DFT results

| Crystal | System | Functional | Remark | Isotropic ¹⁷⁷Hf hyperfine coupling a [MHz] | Axial ¹⁷⁷Hf hyperfine coupling b (A∥ = a + 2b) [MHz] |
|---|---|---|---|---|---|
| ferroelectric orthorhombic hafnium dioxide | substitutional W on the Hf site (W_Hf), charge 0, spin 1, about C1 symmetry, nucleus: Hf with 7 O at 2.03 to 2.27 Å, 3.39 Å from the atom with the most spin | PBEsol on HSE06 geometries | hardly checked against measurements for such a metal; the electron may be partly the host's own; the isotropic part lacks core polarization | 7.28 | 0.29 |